Calculated properties

compound & symmetry & case & theory & remark & result \\
\hline
SrBaF4 & #123 & - & mBJ & doubtful & hole mass (harmonic mean over directions) 4.235 m_e \\
TiSnPb2O6 & #99 & - & mBJ & - & hole mass (harmonic mean over directions) 0.752 m_e \\
ZrHf2SiO8 & #160 & - & DFT (r2SCAN) & doubtful & hole mass (harmonic mean over directions) 7.659 m_e \\
ScIn5N6 & #8 & - & DFT (PBEsol) & - & hole mass (harmonic mean over directions) 0.205 m_e \\
ZrTi3O8 & Cm & +2.4% biaxial strain in the (100) plane, other dimensions held & r2SCAN+D3(BJ)-ATM & doubtful & hole mass (harmonic mean over directions) 5.057 m_e \\
Al2Ga3InAs6 & #156 & +0.5% biaxial strain in the (11-20) plane & DFT (r2SCAN) & - & hole mass (harmonic mean over directions) 0.212 m_e; energy relative to the unstrained cell 0.509 meV/atom; mean in-plane stress, positive in tension 0.755 GPa \\
SnIn4SiO10 & #38 & - & DFT (PBEsol) & doubtful & hole mass (harmonic mean over directions) 2.791 m_e \\
Sn2SSe3 & - & nanosheet & r2SCAN+rVV10 & doubtful & hole mass (harmonic mean over directions) 0.431 m_e \\
Al2AsSb & F-43m & -1.5% biaxial strain in the (001) plane & DFT (PBE) & - & hole mass (harmonic mean over directions) 0.195 m_e \\
O3-RhNaO2 & - & - & DFT (PBEsol) & doubtful & hole mass (harmonic mean over directions) 5.433 m_e \\
Sr2SnTiO6 & Fm-3m & at 15 GPa & DFT (PBEsol) & - & hole mass (harmonic mean over directions) 1.014 m_e \\
Hg3Mg2Te5 & #44 & +1.5% shear strain between [100] and [010] & DFT (PBEsol) & - & hole mass (harmonic mean over directions) 0.104 m_e; energy relative to the unstrained cell 0.183 meV/atom; shear stress 0.115 GPa \\
ScTaO4 (scandium tantalate) & #14 & - & RPBE & - & hole mass (harmonic mean over directions) 1.463 m_e \\
Y2O3 (yttria) & #114 & +2.4% biaxial strain in the (110) plane & DFT (r2SCAN) & doubtful & hole mass (harmonic mean over directions) 2.888 m_e \\
Al4PAs2Sb & #6 & +1.6% uniaxial strain along [001] & DFT (PBEsol) & doubtful & hole mass (harmonic mean over directions) 0.372 m_e \\
monoclinic nickel diphosphide & #15 & +1.6% biaxial strain in the (100) plane & WC & doubtful: the gap is so narrow that the bands may be inverted & hole mass (harmonic mean over directions) 0.186 m_e \\